First-principles data

| Compound | Symmetry | Case | Method | Formation energy E_f [eV] |
|---|---|---|---|---|
| Ti3Pd2Al2 | R-3m | neutral C in an interstitial position, relative to the pure elements, supercell of 28 atoms | PET-OMat-S (machine-learned potential) | 0.41 |
| FePtPd3Ni3 | P-4m2 | neutral Pt on the Pd site (next to 2 Fe, 6 Ni, 2 Pd and 2 Pt), relative to the pure elements, supercell of 32 atoms | DFT (PBEsol) | -0.26 |